First-principles data

potassium strontium chloride KSrCl3 (P4/mbm) by PBE+D3+SOC (remark: doubtful) -> hole conductivity effective mass (directional harmonic mean) 1.820 m_e
Bi2Te2Se, freestanding sheet, biaxial in-plane strain ε = -0.75% by PBEsol -> hole conductivity effective mass (directional harmonic mean) 0.293 m_e
HfZrO4 (Pmma) by PBEsol -> hole conductivity effective mass (directional harmonic mean) 2.574 m_e
aluminum indium oxide AlInO3 (R3c) by PBEsol -> hole conductivity effective mass (directional harmonic mean) 2.700 m_e, Voigt–Reuss–Hill shear modulus 101.8 GPa, Hill Young's modulus E_H 257.2 GPa, single-crystal elastic constant C11 375.9 GPa, single-crystal elastic constant C12 155.3 GPa
hafnium titanium sulfide Hf2TiS6 (P-3m1), (0001)-plane biaxial strain: +0.8% by optB88-vdW -> hole conductivity effective mass (directional harmonic mean) 0.610 m_e
LuScSi2O7 (C2), (001)-plane biaxial strain: +3% by vdW-DF-cx (remark: doubtful) -> hole conductivity effective mass (directional harmonic mean) 2.071 m_e
calcite-type InBO3 (R-3c) by r2SCAN -> hole conductivity effective mass (directional harmonic mean) 1.566 m_e
InBN2 (P-4m2) by LDA -> hole conductivity effective mass (directional harmonic mean) 0.340 m_e, Voigt–Reuss–Hill shear modulus 121.3 GPa, Hill Young's modulus E_H 309.4 GPa, single-crystal elastic constant C11 416.1 GPa, single-crystal elastic constant C12 76.01 GPa
ZrGeSi2O8 (P2/m), (100)-plane biaxial strain: +1% by r2SCAN -> hole conductivity effective mass (directional harmonic mean) 1.679 m_e
HfSn2SiO8 (Cmmm), +3% (001) biaxial strain, out-of-plane dimension fixed by revTPSS -> hole conductivity effective mass (directional harmonic mean) 1.929 m_e, energy difference ΔE with respect to the unstrained lattice 23.50 meV/atom, half-trace of the in-plane stress tensor (compression negative) 11.26 GPa
demicheleite-(Cl) (BiSCl) (Pnma) by PBEsol+D3(BJ) -> hole conductivity effective mass (directional harmonic mean) 0.678 m_e
BiSbI6, freestanding sheet, uniaxially strained by -2% along a shortest lattice vector by PBE (remark: doubtful) -> hole conductivity effective mass (directional harmonic mean) 2.298 m_e
B2NAs (Pmm2) by rev-vdW-DF2 (remark: doubtful) -> hole conductivity effective mass (directional harmonic mean) 0.409 m_e
BiSbTe3 (Pmc2_1), (001)-plane biaxial strain: +1.6% by PBE+D3(BJ) -> hole conductivity effective mass (directional harmonic mean) 0.186 m_e, energy difference ΔE with respect to the unstrained lattice 3.085 meV/atom, half-trace of the in-plane stress tensor (compression negative) 0.958 GPa; vs measured: BiSbTe3 (R-3m): hole mass 0.14 m_e (single crystal, cyclotron mass, p-type metallic sample, Shubnikov-de Haas oscillations)
ordered PbTi0.5Hf0.5O3 (P4/mmm) by LDA -> hole conductivity effective mass (directional harmonic mean) 0.414 m_e
SnSi2O6 (C2) by PBE -> hole conductivity effective mass (directional harmonic mean) 2.853 m_e